First-principles data

According to PET-OMAD-S (machine-learned potential), HfZr2N3 (P-3m1) has a compression modulus of 251 GPa.

According to DFT-PBEsol, In5AlAs6 (Pmm2) has a compression modulus of 57 GPa.